Computed values

Calculations on ScLa2Al2 [Cmmm] with HISS yield a computed band gap of 0.00 eV.

With r2SCAN0, we obtain for RbMgSbCl6 [P312] a computed band gap of 5.24 eV.

Calculations on TiPdNiSn [F-43m] with M06-SX yield a computed band gap of 0.00 eV.

Calculations on ordered In0.5Ga0.5 [Fd-3m] with HISS+SOC yield a computed band gap of 0.00 eV.

With AM05, we obtain for Lu2C3N6 [R32] (+2.25% biaxial strain in the (10-10) plane, other dimensions held) a computed band gap of 3.45 eV.

With r2SCAN+SOC, we obtain for ZrTi2Si2 [P4/mbm] a computed band gap of 0.00 eV.

With GW (G0W0@HSE06), we obtain for Ca4LaB3O10 [Cm] (at a pressure of 10 GPa) a computed band gap of 7.39 eV.

With HSE, we obtain for BaSrGa4 [P6/mmm] a computed band gap of 0.00 eV.

Calculations on InGa2Al3As4Sb2 [Cm] (uniaxial ε_[100] = +3%, ε⊥ = 0) with TASK yield a computed band gap of 0.90 eV.

Calculations on TaWV2C4 [P2/m] with GGA-PBEsol yield a computed band gap of 0.00 eV.

Measurements on CuInS2 (I-42d) find a band gap of 1.5 eV (chalcopyrite, 298 K). Calculations on chalcopyrite CuInS2 [I-42d] with vdW-DF-cx (remark: doubtful: the gap is so narrow that the bands may be crossed or inverted) yield a computed band gap of 0.13 eV.

With DD-RSH-CAM, we obtain for ordered AlP0.6As0.4 [C2] a computed band gap of 2.29 eV.

Calculations on Mg6SSe2Te3 [Pm] ((100)-plane biaxial strain: +1.2%) with PBE0 yield a computed band gap of 3.48 eV.

With DD-RSH-CAM, we obtain for ordered TiPtGe0.5Si0.5 [R3m] (uniaxial strain ∥ [0001]: -0.75%) a computed band gap of 1.38 eV.

Calculations on TiIrRhCu [F-43m] with GGA-PBEsol yield a computed band gap of 0.00 eV.

With r2SCAN+SOC, we obtain for Ba2SrCaCd [P4/mmm] a computed band gap of 0.00 eV.

With GGA-PBEsol, we obtain for SnCSi6 [Pmm2] a computed band gap of 0.00 eV.

Calculations on ordered Hg0.5Zn0.5Se [R3m] with TASK yield a computed band gap of 0.65 eV.

With HSE, we obtain for LaScIn2N4 [C2/m] a computed band gap of 2.39 eV.

With HSE, we obtain for SrMoAsO6 [P312] a computed band gap of 0.00 eV.

Calculations on InGa2N2As [P3m1] with HISS yield a computed band gap of 0.00 eV.

With HSE06+D3(BJ), we obtain for HfPtSe3Te [P3m1] a computed band gap of 0.00 eV.

With HSE, we obtain for SnTi2Te6 [C2/m] a computed band gap of 0.00 eV.

Calculations on In5GaAs6 [P31m] with GW (G0W0@HSE06) yield a computed band gap of 0.58 eV.